Calculated properties

When an In atom (bonded to 6 O; to 5 O without the defect; 3.93 Å from the defect) at interstitial H (charge -1; as H on metal; nearest metals Ga at 1.6 Å, In at 2.1 Å, In at 2.7 Å, Zn at 3.3 Å and In at 3.4 Å) in non-crystalline InGaZnO₄ is calculated with LAK on r2SCAN geometries (remark: such values missed their lab check, which had only other elements; a learned potential made the glass; usually not the lowest form at this charge; the sign means little, as η is near 1), the quadrupole coupling constant C_Q of ¹¹⁵In is -228 MHz.